Simulation summary

Q: What does r²SCAN give for Bi2MoO6 (Pbca)?
A: The 2p-projected electron count per O site in the occupied bands is 4.9 and the occupied O 2p band centre relative to the VBM is -2.47 eV.

Q: What does r²SCAN give for CaCu8Zn3 (P3m1)?
A: The 3d-projected electron count per Cu site in the occupied bands is 9.8, the copper 3d band centre (filled states only, Fermi level at zero) is -3.17 eV, the 3d-projected electron count per Zn site in the occupied bands is 10 and the zinc 3d band centre (filled states only, Fermi level at zero) is -7.47 eV.